With rev-vdW-DF2, we obtain for InGeTe3 (space group R-3) (-3% biaxial strain in the (0001) plane) a volume of 30.6 Å³/atom. With HSE06+BSE, we obtain for M'-lutetium tantalate (space group P2/c, #13) (remark: doubtful) a binding energy of the lowest direct exciton of 1.089 eV, an energy of the lowest bright exciton of 5.194 eV, an onset of strong absorption (10 per μm) of 5.276 eV, a reflectance at 589 nm of 14.14 % and a refractive index at 589 nm of 2.205. With DD-r²SCANH, we obtain for monoclinic H₄Li₃NaSe₄ (space group P2, #3) a theoretical band gap of 5.21 eV. Calculations on SrCrMoO6 (space group Cm) with r²SCAN-L yield a density of states within about 0.2 eV of the Fermi level of 0.395 states/eV per atom, a spin polarisation near the Fermi level of 100 % and a largest spin moment on one atom of 1.371 μB. Calculations on monoclinic Bi₆LaY₅ (space group C2/m, #12) (-2.4% axial strain in the [100] direction) with BEEF-vdW yield a density of states within about 0.4 eV of the Fermi level of 0.177 states/eV per atom. Calculations on tetragonal Al₂Ru (space group I4/mmm, #139) ((100) in-plane biaxial strain of -1.5%) with DFT (PBEsol) yield a volume of 13.4 Å³/atom. With PBEsol+DMFT, we obtain for BaIrRhP2 (space group I-4m2) a largest lasting moment of a d shell in the paramagnet of 0.031 μB, a largest instantaneous moment of a d shell of 1.181 μB and a mass enhancement of the quasiparticles of 1.016. Calculations on wurtzite CdTe (space group P63mc) (+1.5% shear strain between [0001] and [11-20]) with HSE06 hybrid DFT yield a mean electron effective mass of 0.10 m_e. In experiments on unstrained CdTe (zincblende, F-43m), the electron mass is 0.11 m_e (300 K).